| Crystal | Symmetry | Functional | Computed smallest direct band-gap energy E$_{g}$,dir [eV] | D$_{calc}$ [g cm⁻³] | ΔE vs. competing phases [meV atom⁻¹] | expt. |
|---|---|---|---|---|---|---|
| CaTaO2N | Pmc21 | HSE06 | 2.82 | 7.23 | 13 | CaTaO2N (Pnma): optical gap 2.48 eV (powder, 298 K, approximate absorption onset, UV-Vis reflectance) |